At the LDA level, the (110) surface of InGaSb2 (Pmc21) (11.6 Å film) shows an ionization potential of 4.7 eV.